DFT results

r2SCAN+rVV10 gives trigonal Mo2Tc (space group P-3m1) an E_form of 0.0 eV/atom.
DFT (r2SCAN) predicts that rhombohedral Zr8Tc (space group R32) has an E_form of 0.0 eV/atom.
r2SCAN+rVV10 predicts that rhombohedral Sb6Te2Se (space group R-3m) has an E_form of -0.1 eV/atom.
DFT (r2SCAN) predicts that tetragonal CuSi2BAs4 (space group I-42m) has an E_form of -0.1 eV/atom.
DFT (r2SCAN) gives La7Mg2N8 (space group R-3m) an E_form of -1.2 eV/atom.
DFT (r2SCAN) predicts that alpha-stannous sulfide (space group Pnma) has an E_form of -0.5 eV/atom. As measured, it has a formation enthalpy of -105 kJ/mol.
DFT (r2SCAN) gives Zn3SeS2 (space group Cmc21) an E_form of -0.9 eV/atom.
DFT (r2SCAN) predicts that BeB4 (space group Immm) (no spin) has an E_form of 0.3 eV/atom. Experimentally, BeB4 (phase not stated) has a formation enthalpy of -20.8 kcal/mol (298 K).
DFT (r2SCAN) gives LiZnAlS3 (space group Cc) an E_form of -1.3 eV/atom.
r2SCAN+U gives hexagonal Mg2W3O8 (space group P6_3mc) an E_form of -2.3 eV/atom.
DFT (r2SCAN) gives rhombohedral Li6VSe4Br3 (space group R3) an E_form of -1.4 eV/atom.
r2SCAN+rVV10 gives monoclinic Ga4(O2)F10 (space group C2/m) an E_form of -2.5 eV/atom.
r2SCAN+rVV10 gives hexagonal MgSb2Se2S2 (space group P6_3mc) an E_form of -0.6 eV/atom.
HSEsol gives monoclinic CdAlSiAs3 (space group Cc) an E_form of -0.3 eV/atom.
DFT (r2SCAN) predicts that rhombohedral Dy2MgTiO6 (space group R3m) has an E_form of -3.4 eV/atom.
r2SCAN+rVV10 gives rhombohedral tungsten sulfide selenide (WSeS) (space group R3m) an E_form of -0.8 eV/atom.
DFT (r2SCAN) predicts that Ca2Mg(CO3)3 (space group C2) has an E_form of -2.3 eV/atom.
DFT (PBEsol) gives tetragonal VCrGa2 (space group I4/mmm) an E_form of 0.0 eV/atom.
r2SCAN+rVV10 predicts that tetragonal Rb5PdO2Te (space group P4/mmm) has an E_form of -1.1 eV/atom.
r2SCAN+rVV10 predicts that ScIn5Se3S6 (space group P63cm) has an E_form of -0.9 eV/atom.
DFT (r2SCAN) gives Zn2HfTiN4 (space group Cc) an E_form of -1.1 eV/atom.
DFT (r2SCAN) gives hexagonal ZnSc4N3 (space group P6_3/mmc) an E_form of -1.7 eV/atom.
r2SCAN+rVV10 gives Hg2AsF6 (space group I4/mmm) an E_form of -1.7 eV/atom.
DFT (r2SCAN) predicts that monoclinic Ge4O3S5 (space group P2) has an E_form of -0.8 eV/atom.
r2SCAN+rVV10 gives orthorhombic Cs2In2O3 (space group Pnc2) an E_form of -1.5 eV/atom.
DFT (PBEsol) gives tetragonal Zr2OsPtSb2 (space group P-4m2) an E_form of -0.8 eV/atom.
r2SCAN+U gives NiPd3O6 (space group Pbam) an E_form of -0.8 eV/atom.
hybrid DFT (HSE06) gives rhombohedral LaZnGa2AlP4O (space group R3m) an E_form of -1.1 eV/atom.
DFT (r2SCAN) predicts that tetragonal CuAlAs4 (space group P4_1) has an E_form of -0.2 eV/atom.
r2SCAN+U gives α-copper(II) niobate an E_form of -2.5 eV/atom.
DFT (PBEsol) gives LiCu12Al16 (space group I-43m) an E_form of -0.1 eV/atom.
DFT (r2SCAN) predicts that triclinic ZrMo6O20 (space group P-1) has an E_form of -2.2 eV/atom.